amorphous phase of InGaZnO₄ (270 K/ps quench), O atom (bonded to 2 In, 1 Ga and 1 Zn; 3.64 Å from the defect) (the higher in shift of 2 such) at interstitial H (charge -1; as a hydroxyl; nearest metals Zn at 2.5 Å, Ga at 2.8 Å, In at 2.9 Å, Zn at 3.0 Å and Ga at 3.1 Å) by r²SCAN (remark: not checked against measurements; a learned potential made the glass; metals trap two of the electrons, and in HSE06 such forms are almost never as stable as charge +1; includes a lasting rearrangement of the glass; without the cell's charged background, about 0.2 eV higher per unit of positive charge; with the core hole its sign may differ) -> initial-state ΔBE(O 1s) vs. the O mean in the defect-free film 0.04 eV, O 1s binding energy shift in the initial-state approximation, relative to the same atom without the defect 0.07 eV